First-principles data

PET-OMAD-S (machine-learned potential) gives Hf$_3$ZrC in Pm$\bar{3}$m, No. 221 a compression modulus of 133 GPa. PBEsol predicts that InGa2AlSb4 in Amm2 (-3% biaxial strain in the (100) plane, other dimensions held) has a lowest Γ-point phonon frequency excluding acoustic modes (imaginary reported as negative) of 22.49 cm^-1. r2SCAN predicts that Ta$_3$NbAl$_4$ in Pm, No. 6 has an electronic density of states near the Fermi level (within about 0.2 eV) of 0.469 states/eV per atom. PBEsol gives Al3InSi2S2 in C2 a calculated band gap of 1.2 eV. PBEsol gives KTlH$_2$Br$_4$ in I422, No. 97 a compression modulus of 16 GPa. HSE06 predicts that BaAg$_3$Si in R3m, No. 160 has a cell volume per atom of 24 A^3/atom. r2SCAN predicts that Tl$_2$SBr$_6$ in Fm$\bar{3}$m, No. 225 (remark: doubtful) has a harmonic mean of the directional hole effective masses of 1.121 m_e. GLLB-SC predicts that Zn$_2$Cd$_3$SSe$_4$ in Imm2, No. 44 has a conduction-band effective mass of 0.11 m_e. PBEsol predicts that Ga$_4$AlBAs$_6$ in P3m1, No. 156 (remark: without LO-TO splitting) has a highest-frequency Γ mode without LO–TO splitting of 619 cm^-1. BEEF-vdW predicts that B20 RuGe in P213 (remark: without LO-TO splitting) has a highest-frequency Γ mode without LO–TO splitting of 286 cm^-1. LDA gives Hg$_2$Ge$_2$Sb$_3$As in C2, No. 5 a cell volume per atom of 29 A^3/atom. PBEsol predicts that LiCNS in R3m, No. 160 has a conduction-band effective mass of 1.27 m_e. PET-OMat-S (machine-learned potential) predicts that NiGeN$_2$ in P6$_3$/mmc, No. 194 has a cell volume per atom of 10 A^3/atom. PBEsol predicts that ZnInAlS$_4$ in I$\bar{4}$, No. 82 has a conduction-band effective mass of 0.23 m_e. SevenNet-0 (machine-learned potential) predicts that Ta$_2$Ti$_4$CN$_2$ in C2, No. 5 (remark: without LO-TO splitting) has a highest-frequency Γ mode without LO–TO splitting of 553 cm^-1. TM predicts that Cd3Zn2SeSTe3 in Cm (remark: doubtful: it includes the strain energy of another functional's geometry) has a ΔE$_f$ of -0.4 eV/atom. WC predicts that SrZnC$_2$N$_4$ in Cmcm, No. 63 (remark: doubtful: it includes the strain energy of another functional's geometry) has a ΔE$_f$ of -0.5 eV/atom. HSE06 gives AlBAs2 in R3m (at 20 GPa) a calculated direct gap E$_g$,dir of 1.746 eV. PBEsol gives Al$_4$AsS$_3$ in I4/mmm, No. 139 (uniaxial strain ε = +1.2% along [001]) a lowest Γ-point phonon frequency excluding acoustic modes (imaginary reported as negative) of 94.08 cm^-1. HLE16 predicts that Nb$_3$N$_5$ in Cmcm, No. 63 (remark: doubtful) has an average ε$_∞$ of 13.97 and a n$_∞$ (orientational average) of 3.737. LDA predicts that Zr8LiPdAg2 in I4/mmm (remark: doubtful: it includes the strain energy of another functional's geometry) has a ΔE$_{mix}$ vs. P4/mmm Zr$_4$PdAg and P4/mmm Zr$_4$LiAg of -12.73 meV per atom. OFR2 gives V$_2$S$_3$Se in Pm, No. 6 a calculated band gap of 0.0 eV. PBEsol predicts that CaInAlCl$_6$ in P312, No. 149 has an average ε$_∞$ of 3.252, a n$_∞$ (orientational average) of 1.804 and a linear birefringence (e-ray index minus o-ray index) of 0.003. MS-PBEl gives CdGa$_2$Se$_2$ in R$\bar{3}$m, No. 166 (remark: doubtful: it relaxed to a cell whose proportions differ from the given one's by over 8%) a cell volume per atom of 30 A^3/atom.